Computed values

Compound	Space group	Method	Result
K2Zn3RuF12	R-3m	DFT (r2SCAN)	electron effective mass m$_e$* along the c direction 17 m_0
Li3Dy2TmSe6	C2/m, no. 12	DFT (r2SCAN)	electron effective mass along [100] 0.41 m_0; electron m* (∥ b) 0.41 m_0; effective mass of electrons along the ab-plane normal 0.54 m_0
CsLiPaS$_3$ (cesium lithium protactinium sulfide)	Cmcm	r2SCAN+rVV10	electron effective mass along [100] 4.9 m_0; electron effective mass m$_e$* along the c direction 8.0 m_0; electron m* (∥ b) 42 m_0
CoPdPt$_2$O$_6$ (cobalt palladium platinum oxide)	Cmmm	r2SCAN+U	electron effective mass m$_e$* along the c direction 1.5 m_0; electron effective mass along [100] 2.6 m_0; electron m* (∥ b) 4.7 m_0
KMgPO4	P21/c	DFT (r2SCAN)	effective electron mass at 19° to the ab-plane normal 0.51 m_0; electron mass transverse to that direction 0.54 m_0
Rb$_2$ErPuTe$_4$ (rubidium erbium plutonium telluride)	P2/m	r2SCAN+rVV10	electron m* (∥ b) 4.9 m_0; electron effective mass along [100] 27 m_0
Mg4MnN4	P-1	DFT (r2SCAN)	effective electron mass at 19° to the [1$\bar{1}$$\bar{1}$] direction 0.94 m_0; effective electron mass at 23° to the [01$\bar{1}$] direction 2.0 m_0; effective electron mass at 16° to the [110] direction 15 m_0
LiPm$_2$FeO$_6$ (lithium promethium iron oxide)	R$\bar{3}$	r2SCAN+U	electron effective mass in the ab plane 4.5 m_0; electron effective mass m$_e$* along the c direction 2.0 m_0